Simulation summary

| formula | case | theory | remark | thermodynamically stable charge state with E_F at the valence band maximum of amorphous InGaZnO4 [e] | stable charge state with the Fermi level at the conduction band minimum of a-InGaZnO4 [e] |
|---|---|---|---|---|---|
| N_O point defect close to the interface of amorphous SiO2 on amorphous InGaZnO4 | 1.3 Å into the amorphous InGaZnO4 from interface 1, at a site bonded to 1 Ga + 2 In | TASK | one site in one model; shallow levels aren't counted; includes a wider rearrangement of the stack; a lower state of another sort isn't counted; a more oxidized form may be more stable | 5 | -1 |
| N_O point defect close to the interface of amorphous Al2O3 on amorphous InGaZnO4 | 0.4 Å into the amorphous Al2O3 from interface 2, at a site bonded to 2 Al + 2 In | DFT-HSE06 | one site in one model; shallow levels aren't counted; includes a wider rearrangement of the stack; a more oxidized form may be more stable | 5 | -1 |